{"compound": "ordered Sc0.25In0.25Ga0.5N", "space_group": "C2/m", "system": "neutral V_Ga center, 32-atom cell, chemical potentials of the pure elements", "method": "r2SCAN", "formation energy [eV]": 5.64}
{"compound": "Ga4Al2N3P3", "space_group": "P2", "system": "neutral V_N center (next to 2 Al and 2 Ga), 24-atom cell, chemical potentials of the pure elements", "method": "r2SCAN", "formation energy [eV]": 2.81}
{"compound": "BaUSi2O8", "space_group": "Cmcm", "system": "neutral O vacancy (site 3 of 5), 24-atom cell, from the pure elements", "method": "HSE06", "remark": "doubtful: it includes the strain energy of another functional's geometry", "formation energy [eV]": 3.45}
{"compound": "La3Al4Si6", "space_group": "P-3m1", "system": "neutral V_Al center (site 1 of 2), 52-atom cell, chemical potentials of the pure elements", "method": "PBEsol", "remark": "doubtful", "formation energy [eV]": 1.42}
{"compound": "Rb2CdSn", "space_group": "Cmcm", "system": "neutral Rb_i center, 32-atom cell, chemical potentials of the pure elements", "method": "r2SCAN", "formation energy [eV]": 1.09}
{"compound": "ordered Sc0.4In0.6N", "space_group": "R3m", "system": "neutral V_In center (site 1 of 3), 30-atom cell, chemical potentials of the pure elements", "method": "MACE-MPA-0 (machine-learned potential)", "formation energy [eV]": 4.99}
{"compound": "CaCu2Al", "space_group": "R-3m", "system": "neutral H_i center, 32-atom cell, chemical potentials of the pure elements", "method": "HSE06", "remark": "doubtful: it includes the strain energy of another functional's geometry", "formation energy [eV]": -0.19}
{"compound": "Sr2MgRh4Ge3", "space_group": "P-4m2", "system": "neutral Ge vacancy (5-fold site), 30-atom cell, from the pure elements", "method": "r²SCAN+SOC", "remark": "doubtful: it includes the strain energy of another functional's geometry", "formation energy [eV]": 3.28}